Simulation summary

When rhombohedral GaSnTe in R-3m is calculated with LDA, the C<sub>33</sub> is 49.44 GPa, the C<sub>44</sub> is 13.01 GPa and the Poisson's ratio (Hill) is 0.296.

When Ni2ZnAl2 in P4/mbm is calculated with BLYP, the density of electronic states g(E) within roughly 0.4 eV on either side of the Fermi level is 0.246 states/eV per atom.

We ran BEEF-vdW on v<sub>Zn</sub>[0] (site 3 of 3) in tetragonal MgCu<sub>4</sub>Zn<sub>3</sub> in P4/mmm (relative to the pure elements, supercell of 32 atoms) (remark: doubtful: it includes the strain energy of another functional's geometry) and found that its E<sub>f</sub> is 0.8 eV.

We ran vdW-DF-C09 on Mn substituting for V in VCo3 in Pm-3m (1 in 8) and found that its density of electronic states g(E) within roughly 0.4 eV on either side of the Fermi level is 1.219 states/eV per atom, its spin polarization near the Fermi level is 13.64 %, its total magnetization of the cell is 0.863 μB and its largest local spin magnetic moment μ<sub>spin</sub> is 2.431 μB.

When As<sub>O</sub> in reidite (ZrSiO<sub>4</sub>) in I4<sub>1</sub>/a (1/16 substitution) is calculated with PBEsol, the total magnetization of the cell is 1 μB and the largest local spin magnetic moment μ<sub>spin</sub> is 0.288 μB.

We ran HSE06 on v<sub>Ba</sub>[0] (5-fold site) in rhombohedral Ba<sub>4</sub>Ag<sub>2</sub>Ga in R-3m (28 atoms/cell) and found that its density of electronic states g(E) within roughly 0.4 eV on either side of the Fermi level is 0.699 states/eV per atom.

We ran AM05 on Pd substituting for Sc (site 1 of 2) in Sc2S3 in Fddd (1 in 16) and found that its total magnetization of the cell is 0.989 μB and its largest local spin magnetic moment μ<sub>spin</sub> is 0.362 μB.

We ran HSE06 on monoclinic Al<sub>3</sub>Ga<sub>2</sub>N<sub>3</sub>As<sub>2</sub> in C2 and found that its average volume per atom is 15 A^3/atom.